Calculated properties

Q: What does rev-vdW-DF2 give for the band of the antisymmetric In-C stretch of CH3 bonded to In (one mode per cell) at the reacting site after the step InMe3 → InMe2* + Me* on bare Rh(111) surface (1.0 nm² per periodic cell) (remark: the product may have lower forms)?
A: The mean length of the stretching bonds is 2.199 Å.